DFT results

r2SCAN run on Pb2SO5 (C2/m, no. 12) (remark: doubtful) finished: directional harmonic mean hole mass ⟨1/m_h*⟩⁻¹ = 1.849 m0
HISS run on MoSi3C4 (Cm, no. 8) finished: calculated band gap = 0.0 eV
RS-DDH run on stannite-type Cu2ZnGeS4 finished: calculated maximum bandgap in the neighbourhood of the Fermi energy = 1.490 eV, calculated gap between the highest occupied and lowest unoccupied levels = 1.490 eV; vs observed: band gap = 2.25 eV (stannite, 300 K, direct)
PBEsol run on Mn2ZnGa(110) surface (Fm-3m, no. 225), 8.3 Å film (remark: doubtful: this method may have relaxed the cell to another structure than the given one) finished: surface energy γ = 1.7 J/m^2
HSE06 run on YSc5Ga2N8 (Cm, no. 8), neutral N vacancy (site 8 of 8), 48-atom cell, from the pure elements (remark: doubtful: it includes the strain energy of another functional's geometry) finished: defect formation enthalpy ΔH_f = 4.1 eV
PBEsol run on Ti2Mn2Rh2GaAl (P-4m2, no. 115), neutral Al on the Ga site, 32-atom cell, from the pure elements finished: defect formation enthalpy ΔH_f = -0.3 eV
r2SCAN run on Sr2GeF8 (C2/m, no. 12) finished: volume = 15 Å^3/atom
HSEsol run on MoRu2 (P63/mmc, no. 194) finished: calculated band gap = 0.0 eV